- ZnCuMnP₂ (Pmc2₁, no. 26): r2SCAN+rVV10 net moment 0.00 μB/atom
- Sr₅As₂S₂ (P2₁/c, no. 14): r2SCAN meta-GGA net moment 0.00 μB/atom
- Hf2Si (I4/mcm), (312) surface: r2SCAN meta-GGA surface energy 2.34 J/m2
- BeMnSiO₅H (P2₁/c, no. 14): r2SCAN meta-GGA bulk modulus 116 GPa
- YSi5 (R-3m): r2SCAN meta-GGA volume 20.4 Å³/atom
- InCoF₇ (C222₁, no. 20): r2SCAN+U+rVV10 energy of formation -2.16 eV/atom
- Ga₂Zn₂O₅ (Imma, no. 74): r2SCAN meta-GGA volume 10.2 Å³/atom
- Sr3Al2O6 (I4/mmm): HSE06 hybrid DFT theoretical band gap 3.65 eV; vs experimental value: Sr3Al2O6 (Pa-3): band gap = 6.3 eV
- Ru₂GaInO₆ (R32, no. 155): r2SCAN meta-GGA volume 11.0 Å³/atom
- cubic perovskite potassium trifluoronickelate: HSE06 hybrid DFT largest atomic moment 1.75 μB, magnetisation 0.00 T, lead of parallel spins over the best other order -67 meV per magnetic atom; vs experimental value: ordered moment = 1.9 μB (perovskite, for Ni, neutron diffraction)
- WTiInN₂ (P3̄m1, no. 164), no spin: r2SCAN meta-GGA density 9.67 g/cm³, cohesive energy 5.83 eV/atom, states at Fermi level 0.337 per eV per atom
- CoSbF₆ (P1̄, no. 2): r2SCAN+U+rVV10 density 4.64 g/cm³, energy above competing phases 130 meV/atom